Calculated properties

Within DFT (LDA), a sheet of 3R-MoSSe (R3m) (2 layers) (remark: doubtful) is found to have an E$_{vac}$ − E$_{CBM}$ of 5.0 eV.
Within hybrid DFT (HSE06), a neutral phosphorus-on-arsenic antisite defect in ordered In$_{0.75}$Al$_{0.25}$P$_{0.75}$As$_{0.25}$ (Pm, #6) (periodic cell with 32 atoms) is found to have a theoretical widest gap in the density of states around E$_F$ of 1.717 eV and a theoretical E$_{LUMO}$ − E$_{HOMO}$ of 1.717 eV.
The (0001) surface of α-Ga$_2$O$_3$ (9.1 Å slab) was studied in DFT-PBE, where its average nearest-neighbor distance ⟨d$_{NN}$⟩ equals 1.899 Å, its film thickness t from the outermost nuclear positions equals 6.964 Å and its minimum interatomic distance equals 1.798 Å.
Within PET-MAD-S 1.6+D3(BJ) (machine-learned potential), the (111) surface of cubic CdF$_2$ (19.0 Å slab) is found to have a surface formation energy of 0.6 J/m^2.
The (0001) surface of corundum-type In$_2$O$_3$ (12.3 Å slab) was studied in DFT (r2SCAN), where its valence band maximum below the vacuum level equals 6.4 eV. When In2O3 (Ia-3) is measured, the ionisation energy is 8.15 eV.
A substitutional tantalum impurity at the niobium site in cubic Laves phase NbCr$_2$ (substitution level 1/8) was studied in AM05 (remark: doubtful: it includes the strain energy of another functional's geometry), where its substitution energy equals -0.3 eV.
ordered NbS$_{0.75}$Se$_{0.5}$Te$_{0.75}$ (Pm, #6) was studied in PBE+D3(BJ), where its D(E) averaged from about 0.4 eV below to about 0.4 eV above E$_F$ equals 0.699 states/eV per atom.
Within PBE+D3(BJ), the (11-20) surface of wurtzite BP (P63mc) (6.3 Å film) is found to have a valence band maximum below the vacuum level of 5.6 eV.
The (110) surface of gamma''-FeN (10.3 Å slab) was studied in DFT (r2SCAN) (remark: doubtful), where its electron work function equals 4.9 eV.
Within DFT-PBE, perovskite CaZrS3 (Pnma) is found to have a calculated density of 3.369 g/cm3, an average nearest-neighbor distance ⟨d$_{NN}$⟩ of 2.610 Å, an a-axis length of 7.070 Å, a unit-cell edge length b of 9.645 Å, a unit-cell parameter c of 6.577 Å and a mean nearest-neighbour (NN) distance of sulfur for a coordination number of 3 of 2.659 Å.
Within r2SCAN+rVV10, Li$_8$SeS$_3$O$_{16}$ (P1, #1) (remark: doubtful) is found to have a harmonic mean of the directional hole effective masses of 8.386 m0.
The (110) surface of rutile GeO$_2$ (12.5 Å slab) was studied in HSE06@PBE, where its valence band maximum below the vacuum level equals 9.3 eV.